{"formula": "amorphous Si3N4 surface with 4.3 NH2 nm⁻² and 4.3 NH nm⁻²", "case": "reaction N-[C3H7Cl2Si]* + HfCp(NMe2)3 → N-Hf(C5H5)(NMe2)2* + [C3H7Cl2Si]NMe2 (HfCp(NMe2)3 = (cyclopentadienyl)tris(dimethylamido)hafnium) at a full inhibitor layer of trichloro(propyl)silane (bound by Si(nPr)Cl3 + H* → SiC3H7Cl2* + HCl; 2.6 per nm²), 1.16 nm² cell, gas at 10 Pa", "xc": "transition-state theory on ωB97M-V//r2SCAN+rVV10", "remark": "not checked against measurements; from a constrained structure, not a true saddle; its edge-sharing tetrahedra may be unusually reactive; one patch of a glass that a learned potential made; the final products' energy is unknown; the slab has a lower form; with estimated vibrations", "log10 of the net rate per site in s⁻¹ at 150 °C, ignoring competing reactions": -77.5, "log10 of the net rate per site in s⁻¹ at 250 °C, ignoring competing reactions": -63.5, "log10 of the net rate per site in s⁻¹ at 350 °C, ignoring competing reactions": -54.0}
{"formula": "amorphous HfO2 with 6.7 OH per nm²", "case": "reaction O-H* + butanal → O-(butanal·H)*, 1.19 nm² cell, gas at 10 Pa", "xc": "transition-state theory on optB88-vdW//r2SCAN+rVV10", "remark": "r2SCAN+rVV10 missed its lab check on sticking probabilities; includes a surface proton's move; one patch of a glass that a learned potential made; other bonds change too; the product can fall back, so it assumes a further step that takes 1 s; with estimated vibrations", "log10 of the net rate per site in s⁻¹ at 150 °C, ignoring competing reactions": -7.6, "log10 of the net rate per site in s⁻¹ at 250 °C, ignoring competing reactions": -8.5, "log10 of the net rate per site in s⁻¹ at 350 °C, ignoring competing reactions": -9.3, "log10 of the net rate per site in s⁻¹ at 450 °C, ignoring competing reactions": -9.9}
{"formula": "bare W(110) slab", "case": "reaction MoOF4 → MoF4* + O* at a full inhibitor layer of bis(dimethylamino)dimethylsilane (bound by SiMe2(NMe2)2 → SiC4H12N* + C2H6N*; 1.3 per nm²), 1.48 nm² cell, gas at 10 Pa", "xc": "transition-state theory on r2SCAN+rVV10", "remark": "not checked against measurements; from a constrained structure, not a true saddle; the top may be a constrained point on the way into the layer; with estimated vibrations", "log10 of the net rate per site in s⁻¹ at 250 °C, ignoring competing reactions": 4.2, "log10 of the net rate per site in s⁻¹ at 400 °C, ignoring competing reactions": 4.2, "log10 of the net rate per site in s⁻¹ at 550 °C, ignoring competing reactions": 4.1}
{"formula": "SiOCH, modeled as methylated amorphous SiO2 with 2.8 Si-CH3 and 1.4 OH per nm²", "case": "reaction O-H* + RuCp2 → O-Ru(C5H5)* + CpH (RuCp2 = bis(cyclopentadienyl)ruthenium) at a full inhibitor layer of (dimethylamino)trimethylsilane (bound by SiMe3(NMe2) + H* → SiC3H9* + C2H7N; 0.7 per nm²), 1.45 nm² cell, gas at 10 Pa", "xc": "transition-state theory on rev-vdW-DF2//r2SCAN+rVV10", "remark": "not checked against measurements; one patch of a glass that a learned potential made; the slab may have a lower form; with estimated vibrations", "log10 of the net rate per site in s⁻¹ at 150 °C, ignoring competing reactions": -25.5, "log10 of the net rate per site in s⁻¹ at 250 °C, ignoring competing reactions": -19.8, "log10 of the net rate per site in s⁻¹ at 350 °C, ignoring competing reactions": -16.0}
{"formula": "clean TiN(100) surface", "case": "reaction WCl5 → WCl4* + Cl* at a full inhibitor layer of acetic acid (bound by AcOH → C2H3O2* + ½ H2; 5.6 per nm²), 1.78 nm² cell, gas at 10 Pa", "xc": "transition-state theory on rev-vdW-DF2//r2SCAN+rVV10", "remark": "not checked against measurements; a higher saddle may lie on the way; a product has no bond to the surface, and might desorb; each molecule is taken to wait as the bound ion; the adsorbed precursor is ionized, so this holds only at about one per cell; the product can fall back, so it assumes a further step that takes 1 s; with estimated vibrations", "log10 of the net rate per site in s⁻¹ at 250 °C, ignoring competing reactions": -30.9, "log10 of the net rate per site in s⁻¹ at 400 °C, ignoring competing reactions": -27.4, "log10 of the net rate per site in s⁻¹ at 550 °C, ignoring competing reactions": -25.1}
{"formula": "bare Ru(0001) slab", "case": "reaction HfCl4 → HfCl3* + Cl* at a full inhibitor layer of methanesulfonic acid (bound by MeSO3H → CH3SO3* + ½ H2; 5.7 per nm²), 1.57 nm² cell, gas at 10 Pa", "xc": "transition-state theory on rev-vdW-DF2//r2SCAN+rVV10", "remark": "not checked against measurements; a product has no bond to the surface, and might desorb; from a constrained structure, not a true saddle; includes a rearrangement of the surface; the inhibitors move aside, over an unknown barrier; the product can fall back, so it assumes a further step that takes 1 s; the top may be a constrained point on the way into the layer; with estimated vibrations", "log10 of the net rate per site in s⁻¹ at 150 °C, ignoring competing reactions": -7.0, "log10 of the net rate per site in s⁻¹ at 250 °C, ignoring competing reactions": -6.0, "log10 of the net rate per site in s⁻¹ at 350 °C, ignoring competing reactions": -7.0}
{"formula": "OH-terminated amorphous Al2O3 (7.2 OH nm⁻²)", "case": "reaction O-H* + HfCp(OMe)3 → O-Hf(OMe)3* + CpH (HfCp(OMe)3 = (cyclopentadienyl)trimethoxohafnium), 1.11 nm² cell, gas at 10 Pa", "xc": "transition-state theory on ωB97M-V//r2SCAN+rVV10", "remark": "r2SCAN+rVV10 missed its lab check on sticking probabilities; a higher saddle may lie on the way; a lower path may exist; crowded by its periodic images; one patch of a glass that a learned potential made; other bonds change too; the slab has a lower form; with estimated vibrations", "log10 of the net rate per site in s⁻¹ at 150 °C, ignoring competing reactions": -1.7, "log10 of the net rate per site in s⁻¹ at 250 °C, ignoring competing reactions": 1.0, "log10 of the net rate per site in s⁻¹ at 350 °C, ignoring competing reactions": 0.4, "log10 of the net rate per site in s⁻¹ at 450 °C, ignoring competing reactions": -0.4}
{"formula": "bare Mo(110) slab", "case": "reaction MoCp2H2 → MoH(C5H5)2* + H* (MoCp2H2 = bis(cyclopentadienyl)dihydridomolybdenum) at a full inhibitor layer of butanethiol (bound by BuSH → C4H9S* + ½ H2; 5.9 per nm²), less one molecule per cell,, 1.54 nm² cell, gas at 10 Pa", "xc": "transition-state theory on rev-vdW-DF2//r2SCAN+rVV10", "remark": "not checked against measurements; assumes that the H is carried off; from a constrained structure, not a true saddle; the inhibitors move aside, over an unknown barrier; the top may be a constrained point on the way into the layer; with estimated vibrations", "log10 of the net rate per site in s⁻¹ at 150 °C, ignoring competing reactions": -13.7, "log10 of the net rate per site in s⁻¹ at 250 °C, ignoring competing reactions": -11.3, "log10 of the net rate per site in s⁻¹ at 350 °C, ignoring competing reactions": -9.7}